Calculated properties

Crystal, Case, Theory, Remark, Band composition (share of the assigned motion) [%]
Q³ α-cristobalite SiO₂(101) surface (4.9 SiOH nm⁻²), "band of the Hf-O stretch of OH bonded to Hf (mixed with the motion of the slab's own bonds; the highest in wavenumber of 3 such; one mode per cell) at the reacting site before the step Hf-O-H* + TiCl4 → Hf-O-TiCl3* + HCl (earlier: HfCl4 binds at O-H and loses Cl as HCl, then H2O replaces the grafted group's Cl with OH, releasing HCl (three times)), slab model with a cell area of 1.6 nm²", r2SCAN+rVV10, "less sure, as it couples to atoms that were held", 73